First-principles data

- Y4Ir2AgAuC2 (I4/mmm): r2SCAN meta-GGA (remark: doubtful: the cell and its end members may not have kept one structure) energy relative to the composition-weighted average of Y2IrAuC and Y2IrAgC in their P4/mmm forms -0.876 meV per atom